Simulation summary

compound & space group & system & lab value & functional & remark & calculated VBM–CBM gap [eV] \\
\hline
B₂NP & P4̄m2 & under biaxial strain of +3% in the (110) plane, other dimensions fixed & - & GW (G0W0 from r2SCAN) & - & 2.2 \\
Pb₅C₄Ge & Cm & - & - & GGA-PBEsol & - & 0.0 \\
Pb₂CdSnS₄ & R3m & - & - & optB88-vdW & - & 0.6 \\
BeZnS₂ & P4̄m2 & biaxially strained by +1.5% in the (001) plane & - & PBE0 & - & 4.9 \\
SrAl₂C₂ & P3̄m1 & - & - & HSE06 & - & 1.1 \\
Ag₃Te₂ & P3̄m1 & - & - & r²SCAN & - & 0.0 \\
CdI2-type HfSe₂ & - & uniaxial strain ε = -2.4% along [112̄0] & HfSe2 (P-3m1): band gap = 1.13 eV (n-type) & rev-vdW-DF2 & doubtful: two programs disagree under rev-vdW-DF2 & 0.1 \\
NaAg4Cl5 & I4/mmm & +0.75% uniaxial strain along [001] & - & GFN1-xTB (tight binding) & - & 2.1 \\